Simulation summary

BaCa2WO6 [#146], temperature: 300 by Boltzmann equation in PET-MAD, on a structure that the potential relaxed and DFT didn't -> average κL at 300 K (MLIP, BTE) 2.92 W m⁻¹ K⁻¹, maximum directional lattice thermal conductivity κ_lat at T = 300 K (BTE with MLIP force constants) 3.10 W m⁻¹ K⁻¹, MLIP-BTE phonon thermal conductivity at 300 K, minimised over all directions 2.56 W m⁻¹ K⁻¹, κL anisotropy (max/min) at 300 K from the phonon BTE with an ML potential 1.21, isotopically pure mean κL at 300 K (MLIP, BTE) 2.93 W m⁻¹ K⁻¹, MLIP-predicted mean relative line width of the phonon modes at 300 K from the Peierls-Boltzmann equation 3.16 %
CsReO4 [#146] by PBE0 -> theoretical Eg 7.03 eV
BiP [#12], start: r²SCAN by G0W0 from r2SCAN -> τe at 2 eV (G₀W₀) 14.1 fs, electron λ_inel (2 eV, G₀W₀) 10.3 nm, G0W0 hole lifetime at 2 eV 7.9 fs, inelastic scattering length of holes at 2 eV in the G0W0 approximation 5.1 nm, electron λ_inel (5 eV, G₀W₀) 1.7 nm
CaBiTiNbO6 [#146] by r²SCAN -> imaginary part of the interband dielectric function averaged over 800–2500 nm 14.4, mean absorption cross section per unit volume of a small sphere in water at wavelengths from 700 to 1350 nm 17.7 μm² per μm³, mean absorption cross section per unit volume of a small sphere in water at wavelengths from 400 to 700 nm 14.4 μm² per μm³